Computed values

crystal & case & theory & remark & highest occupied energy level vs. that of the polar Pca2_1 polymorph, aligned on the anions [eV] & conduction-band-minimum shift from the polar Pca21 phase's value, anion-aligned [eV] \\
\hline
tetragonal ZrO2 (P42/nmc) with cation sites 6.25% occupied by Al and O sites 1.56% vacant for compensation and 3.12% vacant uncompensated & zero pressure, one Zr30Al2O61 SQS & HSE06 on r2SCAN+rVV10 geometries & not checked against measurements & -0.14 & 0.26 \\
tetragonal (P42/nmc) ZrO2 with Al on 6.25% of the cation sites, Ga on 6.25% of the cation sites and compensating vacancies on 3.12% of the O sites & stress-free, one quasi-random Zr28Al2Ga2O62 cell & HSE06 on r2SCAN+rVV10 geometries & not checked against measurements; the polar phase is strongly distorted; the tetragonal cell is distorted, and is tetragonal only on average & 0.08 & -0.04 \\
Pb:ZrO2 in the antipolar Pbca phase, 9.38 cation% Pb, with compensating V_O on 4.69% of O sites & zero pressure, one Zr29Pb3O61 SQS & HSE06 on r2SCAN+rVV10 geometries & not checked against measurements & 0.03 & 0.01 \\
silicon-doped tetragonal HfO2 (P42/nmc) with 6.25% of cation sites taken by Si and 3.12% of O sites empty without charge compensation & zero pressure, one Hf30Si2O62 SQS & HSE06 on r2SCAN+rVV10 geometries & not checked against measurements & 0.00 & -0.37 \\
Al:HfO2 in the antipolar Pbca phase, 6.25 cation% Al, with compensating V_O on 1.56% of O sites & zero pressure, one Hf30Al2O63 SQS & HSE06 on r2SCAN+rVV10 geometries & not checked against measurements & 0.09 & 0.01 \\
non-polar orthorhombic (Pbcn) Hf0.5Zr0.5O2 with Ti on 3.12% of the cation sites & stress-free, one quasi-random Zr16Hf15TiO64 cell & HSE06 on r2SCAN+rVV10 geometries & not checked against measurements & -0.42 & 0.20 \\
antipolar orthorhombic Hf0.5Zr0.5O2 (Pbca) with 6.25 cat.% Y, 3.12 cat.% Ti and charge-compensating oxygen vacancies (1.56% of O sites) & zero pressure, one Zr15Hf14Y2TiO63 SQS & HSE06 on r2SCAN+rVV10 geometries & not checked against measurements & -0.15 & 0.35 \\
Nb,N-codoped monoclinic HfO2 (P21/c) with Nb on 3.12% of cation sites and N on 1.56% of anion sites & zero pressure, one Hf31NbO63N SQS & HSE06 on r2SCAN+rVV10 geometries & not checked against measurements & -0.10 & -0.04 \\
antipolar orthorhombic (Pbca) Hf0.5Zr0.5O2 with Sb on 12.5% of the cation sites and compensating vacancies on 3.12% of the O sites & stress-free, one quasi-random Hf14Zr14Sb4O62 cell & HSE06 on r2SCAN+rVV10 geometries & not checked against measurements & 0.16 & -0.04 \\
antipolar orthorhombic Hf0.5Zr0.5O2 (Pbca) with 6.25 cat.% Al, 6.25 cat.% Sc and charge-compensating oxygen vacancies (3.12% of O sites) & zero pressure, one Hf14Zr14Al2Sc2O62 SQS & HSE06 on r2SCAN+rVV10 geometries & not checked against measurements; a more distorted form of the stress-free polar phase is lower & -0.07 & 0.10 \\
antipolar orthorhombic (Pbca) HfO2 with Er on 18.8% of the cation sites and compensating vacancies on 4.69% of the O sites & stress-free, one quasi-random Hf26Er6O61 cell & HSE06 on r2SCAN+rVV10 geometries & not checked against measurements; the polar phase is strongly distorted; a more distorted form of the stress-free antipolar phase is lower; 4f levels left out & -0.14 & -0.13 \\
lanthanum and gadolinium co-doped monoclinic ZrO2 (P21/c) on 6.25% and 6.25% of cation sites respectively, with 3.12% of O sites vacant for charge compensation & zero pressure, one Zr28La2Gd2O62 SQS & HSE06 on r2SCAN+rVV10 geometries & not checked against measurements; the polar phase is strongly distorted; 4f levels left out & -0.11 & 0.01 \\
antipolar orthorhombic (Pbca) Hf0.5Zr0.5O2 with Gd on 18.8% of the cation sites and compensating vacancies on 4.69% of the O sites & stress-free, one quasi-random Hf13Zr13Gd6O61 cell & HSE06 on r2SCAN+rVV10 geometries & not checked against measurements; the polar phase is strongly distorted; a more distorted form of the stress-free polar phase is lower; the antipolar phase is strongly distorted; a more distorted form of the stress-free antipolar phase is lower; 4f levels left out & 0.10 & 0.15 \\
Ti-doped antipolar orthorhombic Pbca ZrO2 with 25% of the cation sites occupied by Ti & zero pressure, one Zr24Ti8O64 SQS & HSE06 on r2SCAN+rVV10 geometries & not checked against measurements & 0.02 & -0.32 \\
tetragonal (P42/nmc) HfO2 with La on 6.25% of the cation sites and F on 3.12% of the anion sites & stress-free, one quasi-random Hf30La2O62F2 cell & HSE06 on r2SCAN+rVV10 geometries & not checked against measurements & -0.16 & 0.07 \\
non-polar orthorhombic HfO2 (space group Pbcn) co-doped with 6.25 cat.% Lu and 6.25 cat.% Nb & zero pressure, one Hf28Lu2Nb2O64 SQS & HSE06 on r2SCAN+rVV10 geometries & not checked against measurements & -0.36 & 0.14 \\